Computed values

compound	symmetry	method	remark	highest optical phonon frequency at Γ [1/cm]
Mg2Zn4S5Se	P3m1	MACE-MPA-0 (machine-learned potential)	without LO-TO splitting	375